Computed values

At the DFT (r2SCAN) level, ordered In1.5Ga0.5O3 (R3) (remark: doubtful) shows an orientationally averaged effective hole mass (harmonic average) of 1.644 m_0.
At the DFT (PBE) level, Mg5S2Se2Te (I4mm) shows an orientationally averaged effective hole mass (harmonic average) of 0.467 m_0.
According to DFT (PBEsol), SnWO5 (Pm) (-3.6% uniaxial strain along [001]) has an orientationally averaged effective hole mass (harmonic average) of 1.997 m_0.
At the GLLB-SC level, SiC (P63/mmc) shows an orientationally averaged effective hole mass (harmonic average) of 0.732 m_0. When SiC (6H, P63mc) is measured, the hole mass is 1 m_e (p-type, Hall measurements).
According to DFT (r2SCAN), SiO2 (P6222) (+1.2% biaxial strain in the (0001) plane) (remark: doubtful) has an orientationally averaged effective hole mass (harmonic average) of 2.452 m_0.
At the DFT (PBE) level, indium niobate (InNbO4) (Cmmm) shows an orientationally averaged effective hole mass (harmonic average) of 1.964 m_0.
At the PBEsol+D3(BJ) level, ordered AlP0.25As0.75 (Pmm2) (-0.8% biaxial strain in the (001) plane) (remark: doubtful) shows an orientationally averaged effective hole mass (harmonic average) of 0.270 m_0.
According to DFT (LDA), ordered Hf0.5Ti0.5O2 (P21) (+1% uniaxial strain along [100]) (remark: doubtful) has an orientationally averaged effective hole mass (harmonic average) of 2.781 m_0.
At the DFT (PBEsol) level, LaYAl2O6 (Fm-3m) shows an orientationally averaged effective hole mass (harmonic average) of 0.779 m_0.
According to DFT (PBEsol), NaLiNb2O6 (R3) has an orientationally averaged effective hole mass (harmonic average) of 2.610 m_0.
At the DFT (LDA) level, ordered In0.25Ga0.75S (P3m1) (on the lattice of InGa3Se4) shows an orientationally averaged effective hole mass (harmonic average) of 0.632 m_0.
At the DFT (PBE) level, MgZn2O3 (Cm) (+1% biaxial strain in the (010) plane) shows an orientationally averaged effective hole mass (harmonic average) of 0.668 m_0, a strain energy of 1.237 meV per atom and a mean in-plane stress (negative in compression) of 1.792 GPa.
According to PW91, Sc4YInN6 (Pm) has an orientationally averaged effective hole mass (harmonic average) of 0.424 m_0.
At the SCAN level, W2Mo2Se7Te (Pm) shows an orientationally averaged effective hole mass (harmonic average) of 0.997 m_0.
According to LDA (VWN), PbCdSSe (R3m) (at 4 GPa) has an orientationally averaged effective hole mass (harmonic average) of 0.396 m_0.
At the DFT (PBE) level, spinel Sn3N4 (Fd-3m) (at 6 GPa) (remark: doubtful) shows an orientationally averaged effective hole mass (harmonic average) of 0.825 m_0.